First-principles data

MACE-MPA-0 (machine-learned potential) predicts that Fe3Ir [P63/mmc] (remark: without LO-TO splitting) has a highest-frequency Γ mode without LO–TO splitting of 175 cm-1.

PBEsol gives cubic MoBaS3 [No. 221] (remark: without LO-TO splitting) a highest-frequency Γ mode without LO–TO splitting of 345 cm-1.

PBEsol gives rhombohedral Zn4CdLi3Pd4Ba4 [No. 160] (remark: without LO-TO splitting) a highest-frequency Γ mode without LO–TO splitting of 344 cm-1.

SevenNet-0 (machine-learned potential) predicts that rhombohedral Al2Bi2BaO7 [No. 155] (remark: without LO-TO splitting) has a highest-frequency Γ mode without LO–TO splitting of 867 cm-1.

SevenNet-0 (machine-learned potential) predicts that rhombohedral Hg4Pb3Se2Te5 [No. 160] (remark: without LO-TO splitting) has a highest-frequency Γ mode without LO–TO splitting of 134 cm-1.

r2SCAN gives a 2D sheet of As2Se3 (-1.2% biaxial strain in its plane) (remark: without LO-TO splitting) a highest-frequency Γ mode without LO–TO splitting of 265 cm-1.

PET-MAD-S 1.6+D3(BJ) (machine-learned potential) predicts that monoclinic C2H4Sb4 [No. 9] (at 3 GPa) (remark: without LO-TO splitting) has a highest-frequency Γ mode without LO–TO splitting of 3043 cm-1.

PBEsol gives cubic InAu2Mg [No. 225] (remark: without LO-TO splitting) a highest-frequency Γ mode without LO–TO splitting of 208 cm-1.